{"formula": "MgCd₂O₃", "sg": "Cc", "xc": "HSE06", "ε_inf": 3.83, "n": 1.96, "birefringence Δn": 0.007, "electronic zero-frequency reflectivity R(0)": 0.105, "electronic polarizability [Å³ per formula unit]": 10.2}